Simulation summary

HSE06 gives LaNbO6SrZn (space group P1) (remark: doubtful) a volume of 12.8 Å³ per atom.
r2SCAN predicts that C4Ge2HfTi (space group P3m1) has a lowest optical phonon at the zone centre (negative if imaginary) of 54.43 cm⁻¹, a mean electronic relative permittivity of 11.31 and a long-wavelength refractive index (mean over directions) of 3.363.